Compound, Symmetry, Method, Calculated lowest direct band-gap energy E_dir [eV]
MgSnSb2O8, "C2/m, #12", hybrid DFT (HSE06), 2.516